Simulation summary

We ran HSE06 on the (001) surface of VAlO3 in P21/m (14.0 Å film) (remark: not the ground state) and found that its net magnetization is 0.4 μB/atom.
We ran PBEsol on a (100)-oriented Ni12Co5Fe surface in Cmmm (10.4 Å thick film) and found that its net magnetization is 1.1 μB/atom.
When a (100)-oriented FeMnCaGe2 surface in I-4m2 (5.8 Å thick film) is calculated with HSE12s, the net magnetization is 1.2 μB/atom.
When the (100) surface of NbNiSi2 in P4/nmm (3.5 Å film) is calculated with HSE06, the net magnetization is 0.0 μB/atom.
We ran LDA on a thin (100)-oriented layer of Ni5Ge (approximately 11 Å thick) and found that its net magnetization is 0.1 μB/atom.
When a (11-20)-oriented Al2Co2Ti surface in R3m (5.5 Å thick film) is calculated with PBEsol (remark: doubtful: the cells may differ in a second way, such as a distortion that only some of them made, so their differences needn't come from the stated change), the net magnetization is 0.2 μB/atom.
We ran rVV10 on a sheet of Hf3V2S10 in C2/m (1 layer) and found that its net magnetization is 0.1 μB/atom.
We ran HSE03 on CrV3Se8 in R-3m (remark: doubtful: the cells may be in different spin or electronic states, so their differences needn't come from the stated change) and found that its net magnetization is 0.5 μB/atom.
When a thin (010)-oriented layer of Cr2O3 (about 8 Å thick, with manganese in place of the outermost chromium) is calculated with PBEsol, the net magnetization is 1.4 μB/atom.
When a (10-10)-oriented GaIrFe surface in P-62m (4.1 Å thick film) is calculated with PBEsol, the net magnetization is 1.1 μB/atom.
When a (10-10)-oriented AlMn2O6 surface in P-31m (4.1 Å thick film) is calculated with PBEsol, the net magnetization is 0.3 μB/atom.
We ran r2SCAN on a (100)-oriented IrFe3 surface in Pmmn (4.0 Å thick film) and found that its net magnetization is 2.5 μB/atom.